crystal & case & theory & remark & result \\
\hline
low-quartz SiO₂ (0001) surface covered with geminal silanols at 9.7 OH groups per nm² & etch step (*O)2SiF(OH) + HF(g) + NH3(g) → (*O)2SiF2 + H2O(g) + NH3(g) (HF replacing OH, with NH3 as the proton's relay), simulation box with 1.44 nm² in-plane area & transition-state theory on r²SCAN+rVV10 & this method missed its lab check on barriers; a higher saddle may lie on the way; a lower adsorbed state, with the proton already passed, may exist; a proton is already shared or passed in the adsorbed state; the products lie above the transition state; the saddle covers only a later part of the step; the saddle may be that of another motion & log10 of the rate constant of crossing the barrier in s⁻¹ (from the adsorbed state, 25 °C) 2.6; log10 of the rate constant of crossing the barrier in s⁻¹ (from the adsorbed state, 250 °C) 7.6; log10 of the rate constant of crossing the barrier in s⁻¹ (from the adsorbed state, 600 °C) 10.4 \\
H-covered Si(001)-2×1 & reaction H* + H* → H2(g) (recombinative desorption) at neighbouring atoms of two dimers in one row (Si-H and Ge-H), slab model with a 2.36 nm² lateral cell & transition-state theory on HSE06-D3(BJ)//r²SCAN+rVV10 & r2SCAN+rVV10 missed its lab check on barriers & log10 of the rate constant of crossing the barrier in s⁻¹ (400 °C) -0.7; log10 of the rate constant of crossing the barrier in s⁻¹ (600 °C) 2.7; log10 of the rate constant of crossing the barrier in s⁻¹ (800 °C) 4.9; log10 of the rate constant of crossing the barrier in s⁻¹ (1000 °C) 6.4 \\
clean silicon (111) surface with a 2×2 array of adatoms & reaction SiH3CH3(g) → SiH2CH3* + H* (dissociative adsorption; SiH2CH3 goes to the Si rest atom and H to the Si adatom) at an adatom and the nearest rest atom (bare Si and bare Si), slab model with a 1.54 nm² lateral cell & transition-state theory on r²SCAN+rVV10 & this method missed its lab check on barriers & log10 of the rate constant of crossing the barrier in s⁻¹ (from the adsorbed state, 800 °C) 8.3 \\